Computed values

* CaLa2Zn [P4/mmm, #123]: r²SCAN product of resistivity and electron mean free path along the least favourable axis 21.2 ×10⁻¹⁶ Ω m²
* Ti2IrTe6 [C2/m, #12]: r2SCAN+rVV10 product of resistivity and electron mean free path along the least favourable axis 452 ×10⁻¹⁶ Ω m²
* MgAu8Ge2 [C2/m, #12]: r²SCAN product of resistivity and electron mean free path along the least favourable axis 17.7 ×10⁻¹⁶ Ω m²
* CaAuIn4 [Cmcm]: r²SCAN product of resistivity and electron mean free path along the least favourable axis 25.5 ×10⁻¹⁶ Ω m²
* Sr2PtP2 [C2/m, #12]: r²SCAN product of resistivity and electron mean free path along the least favourable axis 324 ×10⁻¹⁶ Ω m²
* HfZrNiP [P21/m, #11]: r²SCAN product of resistivity and electron mean free path along the least favourable axis 35.6 ×10⁻¹⁶ Ω m²
* NbNi3Pd2 [Cmmm, #65]: r²SCAN product of resistivity and electron mean free path along the least favourable axis 19.8 ×10⁻¹⁶ Ω m²
* Mg2Pd3Sn3 [P63/mcm, #193]: r²SCAN product of resistivity and electron mean free path along the least favourable axis 16.2 ×10⁻¹⁶ Ω m²
* MnScSe3 [R-3, #148]: r²SCAN product of resistivity and electron mean free path along the least favourable axis 53.5 ×10⁻¹⁶ Ω m², spin polarization of the current 100 %
* Sn5PSe4 [I4/mmm]: r2SCAN+rVV10 product of resistivity and electron mean free path along the least favourable axis 60.5 ×10⁻¹⁶ Ω m²
* ZrAl2Si [I4/mmm]: r²SCAN product of resistivity and electron mean free path along the least favourable axis 14.9 ×10⁻¹⁶ Ω m²
* Pd2TaGa [P4/mmm, #123]: r²SCAN product of resistivity and electron mean free path along the least favourable axis 11.3 ×10⁻¹⁶ Ω m²
* Mg5Zn3 [Cmmm, #65]: r²SCAN product of resistivity and electron mean free path along the least favourable axis 10.6 ×10⁻¹⁶ Ω m²
* Sc2CoNi [P4/mmm]: r²SCAN product of resistivity and electron mean free path along the least favourable axis 13.8 ×10⁻¹⁶ Ω m², spin polarization of the current 47 %
* Ba2Au3As [Fmmm, #69]: r²SCAN product of resistivity and electron mean free path along the least favourable axis 151 ×10⁻¹⁶ Ω m²
* Ir3Zn7 [C2/m, #12]: r²SCAN product of resistivity and electron mean free path along the least favourable axis 21.6 ×10⁻¹⁶ Ω m²
* ZrTi4Se8 [R-3m]: r²SCAN product of resistivity and electron mean free path along the least favourable axis 59.4 ×10⁻¹⁶ Ω m², spin polarization of the current -38 %
* Sc2NbSi2 [P4/mbm, #127]: r²SCAN product of resistivity and electron mean free path along the least favourable axis 70.0 ×10⁻¹⁶ Ω m²
* Mg2Pd5 [C2/c, #15]: r²SCAN product of resistivity and electron mean free path along the least favourable axis 20.0 ×10⁻¹⁶ Ω m²
* ZrPd6In5 [Immm, #71]: r²SCAN product of resistivity and electron mean free path along the least favourable axis 32.7 ×10⁻¹⁶ Ω m²
* EuAgSeF [P4/nmm, #129]: r²SCAN product of resistivity and electron mean free path along the least favourable axis 453 ×10⁻¹⁶ Ω m², spin polarization of the current 15 %
* Au2ZnAl2 [Pmmn, #59]: r²SCAN product of resistivity and electron mean free path along the least favourable axis 17.8 ×10⁻¹⁶ Ω m²
* YSn3 [Cmcm, #63]: r²SCAN product of resistivity and electron mean free path along the least favourable axis 37.9 ×10⁻¹⁶ Ω m²
* NiRh5Zn4 [P4/mmm, #123]: r²SCAN product of resistivity and electron mean free path along the least favourable axis 15.9 ×10⁻¹⁶ Ω m², spin polarization of the current 13 %
* ScAl2 [P63/mmc, #194]: r²SCAN product of resistivity and electron mean free path along the least favourable axis 53.3 ×10⁻¹⁶ Ω m²
* CaY3Se4 [I4/mmm, #139]: r²SCAN product of resistivity and electron mean free path along the least favourable axis 35.4 ×10⁻¹⁶ Ω m²
* Ba2NiPdIn4 [Amm2, #38]: r²SCAN product of resistivity and electron mean free path along the least favourable axis 23.8 ×10⁻¹⁶ Ω m²
* HfTi6In5 [Immm, #71]: r²SCAN product of resistivity and electron mean free path along the least favourable axis 40.1 ×10⁻¹⁶ Ω m²
* YCdZn [P-62m, #189]: r²SCAN product of resistivity and electron mean free path along the least favourable axis 37.0 ×10⁻¹⁶ Ω m²
* MgCoZn11 [C2/m, #12]: r²SCAN product of resistivity and electron mean free path along the least favourable axis 21.1 ×10⁻¹⁶ Ω m²
* SrGaGe [P63/mmc, #194]: r²SCAN product of resistivity and electron mean free path along the least favourable axis 36.3 ×10⁻¹⁶ Ω m²
* GdCuZn2 [Cmcm, #63]: r²SCAN product of resistivity and electron mean free path along the least favourable axis 17.3 ×10⁻¹⁶ Ω m², spin polarization of the current -2 %